Computed values

Compound; Theory; Result
Σ3(111) grain boundary in copper with carbon segregated to interstitial site 1, in a 5-fold cell; r2SCAN (CP2K, on a learned potential's structure, f shell: True, mesh ang: 28, transmission mesh ang: 130); resistance-area product 0.407 fΩ m²
substitutional Se on Si site 1 (2 Ge and 2 Si neighbours) in plane 1 of the a-Ti0.50(Si,Ge)0.50/Si0.5Ge0.5 contact (wide sample 1); DFT-r2SCAN; "extra volume due to the impurity atom 3.74 Å³; E_res after dopant removal 0.00095 eV; absolute residual ΔV after dopant removal 0.16 Å³"